First-principles data

1. Al12 Co3 Ni1 Ta8 in R-3m, at a pressure of 10 GPa: TASK theoretical band gap 0.00 eV
2. La1 Mn7 O12 in Im-3: DFT (PBEsol) lattice parameter a 7.403 angstrom, volumetric mass density 5.856 g/cm³, mean nearest-neighbor separation 1.975 angstrom
3. C3H5NS2 in P-1: PBE0 theoretical minimum direct band gap 4.759 eV
4. Ag2 Au1 S2 in C2/m: r2SCAN-L density of electronic states g(E) within roughly 0.2 eV on either side of the Fermi level 0.150 states/eV per atom